Calculated properties

* TiGeTe4 (Cmc21): r2SCAN+rVV10 and r2SCAN elastic constant C44 19.9 GPa, elastic constant C55 24.2 GPa, elastic constant C66 13.8 GPa
* CuAlCr4S8 (F-43m, cubic), calculated at 300 K: r2SCAN 50% quantile of the κL-weighted phonon frequency distribution for a 100 nm grain size 77 cm⁻¹, 90% quantile of the κL-weighted phonon frequency distribution for a 100 nm grain size 199 cm⁻¹